1. MgZnO<sub>2</sub> in Pmc2<sub>1</sub>, uniaxial strain ∥ [100]: +2%: r2SCAN+D3(BJ) cell volume per atom 12 Å³/atom
2. GeSc<sub>2</sub>Se<sub>2</sub>Te<sub>2</sub> in I-4m2, biaxially strained by -2.4% in the (001) plane: WC cell volume per atom 24 Å³/atom
3. InGa5N6 in Cm, +2% biaxial strain in the (001) plane: PBE cell volume per atom 13 Å³/atom
4. In<sub>3</sub>Se<sub>2</sub>S in Cm, biaxially strained by -1% in the (100) plane: PBE+D3(BJ) cell volume per atom 28 Å³/atom